Relaxed structures from a DFT study of the aqueous cleavage of the Si-Ge bond of Si(GeH3)(OH)2-GeH3 (a cluster model of SiGe) by HF; 1 further explicit water

They can include metastable forms and fragments. Learned potentials proposed many of the starting structures.

The reactants' complex (1 F, 2 Ge, 11 H, 3 O and 1 Si atoms, singlet), relaxed in B3LYP-D4 in a continuum of water:
18
pbc="F F F"
O 1.377 -0.03 -0.517
Si 0.018 0.688 0.163
O -1.128 0.948 -1.006
Ge -0.716 -0.94 1.758
Ge 0.55 2.839 1.059
F -1.606 -1.459 -2.317
O 0.635 -2.292 -1.895
H 1.959 0.512 -1.074
H -1.444 0.163 -1.502
H -0.976 -2.3 1.075
H 0.347 -1.148 2.856
H -2.023 -0.483 2.436
H 1.592 2.698 2.187
H -0.709 3.512 1.641
H 1.136 3.757 -0.035
H -0.685 -1.857 -2.154
H 0.627 -3.055 -1.295
H 1.047 -1.554 -1.381

The products' complex (1 F, 2 Ge, 11 H, 3 O and 1 Si atoms, singlet), relaxed in B3LYP-D4 in a continuum of water:
18
pbc="F F F"
O 1.41 -0.399 2.413
Si 1.15 0.756 1.275
O -0.425 1.153 1.246
Ge 2.062 0.267 -0.87
Ge -1.776 -1.938 -0.087
F 1.986 2.003 1.899
O -1.548 1.889 -1.059
H 0.939 -1.243 2.325
H -1.779 1.056 -1.502
H 3.601 0.275 -0.802
H 1.604 1.323 -1.895
H 1.593 -1.119 -1.344
H -2.369 -3.295 -0.512
H -2.829 -1.142 0.701
H -0.54 -2.179 0.798
H -0.843 1.453 0.39
H -0.877 2.29 -1.636
H -1.361 -1.15 -1.34

An intermediate (1 F, 2 Ge, 11 H, 3 O and 1 Si atoms, singlet), relaxed in B3LYP-D4 in a continuum of water:
18
pbc="F F F"
O 0.851 1.186 0.257
Si -0.461 -0.068 0.26
O -1.242 0.83 1.531
Ge -2.164 0.207 -1.415
Ge -0.169 -2.009 1.637
F 0.558 -0.826 -0.952
O 3.097 1.156 -0.92
H 0.857 1.866 0.952
H -1.683 1.652 1.267
H -1.594 0.789 -2.733
H -2.803 -1.153 -1.794
H -3.329 1.132 -0.982
H -0.864 -1.944 3.018
H -0.701 -3.281 0.931
H 1.335 -2.276 1.903
H 3.008 1.306 -1.876
H 1.755 1.134 -0.243
H 3.548 0.299 -0.842
